First-principles data

Formula  Space group  Functional  Formation energy per atom [eV atom⁻¹]
hexagonal CsKTeO₃  No. 173  PBE  -1.46